DFT results

According to HISS + transition-state theory with a kT/h prefactor, a near-interface O vacancy in the La-doped HfO2/SiO2/Si(001) gate stack (4.8 Å into the amorphous HfO2 from interface 2, the first interface of SiO2 with HfO2, total charge 0, reaction: the O vacancy + H2 → 2 H on its cations) (remark: one path at one site in one model; not checked against measurements) has a base-10 logarithm of the reverse rate constant (s⁻¹) including zero-point energy at 125 °C of -19.0 and a base-10 logarithm of the reverse rate constant (s⁻¹) including zero-point energy at 400 °C of -5.7. According to HSE06 + transition-state theory with a kT/h prefactor, Si dangling bond (Ge, O, Si back bonds) near the interface in HfO2/SiO2/Si0.5Ge0.5(001) strained to match Si (0.4 Å into the Si0.5Ge0.5 from interface 4, the lower (001) face of Si0.5Ge0.5 against SiO2, total charge 0, reaction: Si-H + H′2 → Si-H′ + HH′) (remark: one path at one site in one model; the products have a lower arrangement; this method missed its lab check) has a base-10 logarithm of the reverse rate constant (s⁻¹) including zero-point energy at 125 °C of -7.9 and a base-10 logarithm of the reverse rate constant (s⁻¹) including zero-point energy at 400 °C of 0.8. According to HSE06 + transition-state theory with a kT/h prefactor, a regular hafnium–oxygen bond near the interface of amorphous HfO2 deposited on amorphous SiO2 (model 2) (0.9 Å into the amorphous HfO2 from interface 1, total charge 0, reaction: among the atoms of Hf-O + H2, a step that breaks Hf-O and H-H and forms Hf-O, Hf-H, Hf-O and O-H) (remark: one path at one site in one model; a more direct path may be much lower; may include a change elsewhere in the stack; the end differs between HSE06 and r2SCAN; not checked against measurements) has a base-10 logarithm of the reverse rate constant (s⁻¹) including zero-point energy at 125 °C of 6.7 and a base-10 logarithm of the reverse rate constant (s⁻¹) including zero-point energy at 400 °C of 9.5. According to RPBE + transition-state theory with a kT/h prefactor, Ge dangling-bond defect of the Ge_2O≡Ge type near the interface of HfO2 on Ge(001) (0.4 Å into the Ge from interface 2, the lower (001) face of Ge against HfO2, total charge 0, reaction: Ge-H → bare Ge + H on a nearby anion) (remark: one path at one site in one model; not checked against measurements) has a base-10 logarithm of the reverse rate constant (s⁻¹) including zero-point energy at 125 °C of 2.2 and a base-10 logarithm of the reverse rate constant (s⁻¹) including zero-point energy at 400 °C of 6.8. At the HSE06 + transition-state theory with a kT/h prefactor level, nitrogen vacancy near the Al2O3/Al0.25Ga0.75N(0001) interface (4.0 Å into the Al0.25Ga0.75N from interface 1, the Ga face, (0001), of Al0.25Ga0.75N against Al2O3, total charge +1, reaction: the N vacancy + H2 → 2 H on its cations) (remark: one path at one site in one model; the H2 is bound to the site; not checked against measurements) shows a base-10 logarithm of the reverse rate constant (s⁻¹) including zero-point energy at 125 °C of -10.6 and a base-10 logarithm of the reverse rate constant (s⁻¹) including zero-point energy at 400 °C of -0.7.